Simulation summary

crystal, space group, method, result
C19H15O2P, P-1, r²SCAN+rVV10, hole eff. mass (2° from a) 2.1 mₑ; hole band mass in a direction inclined at 18° to [001] 16 mₑ
Cs2MgZnP2, Ibam, r²SCAN+rVV10, formation energy per atom -0.67 eV per atom